Calculated properties

Calculations on gaseous MoO(OMe) (name: methoxooxomolybdenum) with binary-encounter-Bethe (BEB) theory on G0W0 levels//ωB97X-D3(BJ) (remark: not checked against measurements) yield a total electron-impact ionization cross section at 50 eV of 11.0 Å², a total electron-impact ionization cross section at 70 eV of 11.8 Å², a total electron-impact ionization cross section at 100 eV of 11.7 Å², a total electron-impact ionization cross section at 200 eV of 9.59 Å², a total electron-impact ionization cross section at 500 eV of 5.81 Å² and a total electron-impact ionization cross section at 1000 eV of 3.57 Å². With binary-encounter-Bethe (BEB) theory on G0W0 levels//ωB97X-D3(BJ), we obtain for gaseous ReI4 (name: rhenium tetraiodide) (remark: not checked against measurements) a total electron-impact ionization cross section at 50 eV of 28.5 Å², a total electron-impact ionization cross section at 70 eV of 27.9 Å², a total electron-impact ionization cross section at 100 eV of 25.5 Å², a total electron-impact ionization cross section at 200 eV of 18.6 Å², a total electron-impact ionization cross section at 500 eV of 10.3 Å² and a total electron-impact ionization cross section at 1000 eV of 6.06 Å². With binary-encounter-Bethe (BEB) theory on G0W0 levels//ωB97X-D3(BJ), we obtain for gaseous Al(MeCp)Me (name: methyl(methylcyclopentadienyl)aluminium) (remark: not checked against measurements) a total electron-impact ionization cross section at 50 eV of 21.4 Å², a total electron-impact ionization cross section at 70 eV of 22.0 Å², a total electron-impact ionization cross section at 100 eV of 21.0 Å², a total electron-impact ionization cross section at 200 eV of 16.1 Å², a total electron-impact ionization cross section at 500 eV of 9.22 Å² and a total electron-impact ionization cross section at 1000 eV of 5.53 Å². With binary-encounter-Bethe (BEB) theory on G0W0 levels//ωB97X-D3(BJ), we obtain for gaseous B(OiPr)2 (name: diisopropoxoboron) (remark: not checked against measurements) a total electron-impact ionization cross section at 50 eV of 20.8 Å², a total electron-impact ionization cross section at 70 eV of 22.4 Å², a total electron-impact ionization cross section at 100 eV of 22.0 Å², a total electron-impact ionization cross section at 200 eV of 17.7 Å², a total electron-impact ionization cross section at 500 eV of 10.5 Å² and a total electron-impact ionization cross section at 1000 eV of 6.37 Å². With binary-encounter-Bethe (BEB) theory on G0W0 levels//ωB97X-D3(BJ), we obtain for gaseous BiI2 (name: bismuth diiodide) (remark: not checked against measurements) a total electron-impact ionization cross section at 50 eV of 17.0 Å², a total electron-impact ionization cross section at 70 eV of 16.3 Å², a total electron-impact ionization cross section at 100 eV of 14.6 Å², a total electron-impact ionization cross section at 200 eV of 10.3 Å², a total electron-impact ionization cross section at 500 eV of 5.52 Å² and a total electron-impact ionization cross section at 1000 eV of 3.22 Å². Calculations on gaseous CoCp(NCMe) (name: (acetonitrile)(cyclopentadienyl)cobalt) with binary-encounter-Bethe (BEB) theory on G0W0 levels//ωB97X-D3(BJ) (remark: not checked against measurements; a ground state's spin is unsure) yield a total electron-impact ionization cross section at 50 eV of 20.7 Å², a total electron-impact ionization cross section at 70 eV of 22.3 Å², a total electron-impact ionization cross section at 100 eV of 22.3 Å², a total electron-impact ionization cross section at 200 eV of 18.6 Å², a total electron-impact ionization cross section at 500 eV of 11.5 Å² and a total electron-impact ionization cross section at 1000 eV of 7.12 Å². Calculations on gaseous TaFCl3 (name: trichlorofluorotantalum) with binary-encounter-Bethe (BEB) theory on G0W0 levels//ωB97X-D3(BJ) (remark: not checked against measurements) yield a total electron-impact ionization cross section at 50 eV of 14.6 Å², a total electron-impact ionization cross section at 70 eV of 15.4 Å², a total electron-impact ionization cross section at 100 eV of 15.0 Å², a total electron-impact ionization cross section at 200 eV of 12.0 Å², a total electron-impact ionization cross section at 500 eV of 7.04 Å² and a total electron-impact ionization cross section at 1000 eV of 4.27 Å². With binary-encounter-Bethe (BEB) theory on G0W0 levels//ωB97X-D3(BJ), we obtain for gaseous Ta(NH2)2 (name: diamidotantalum) (remark: not checked against measurements) a total electron-impact ionization cross section at 50 eV of 12.8 Å², a total electron-impact ionization cross section at 70 eV of 12.9 Å², a total electron-impact ionization cross section at 100 eV of 12.1 Å², a total electron-impact ionization cross section at 200 eV of 9.34 Å², a total electron-impact ionization cross section at 500 eV of 5.38 Å² and a total electron-impact ionization cross section at 1000 eV of 3.24 Å².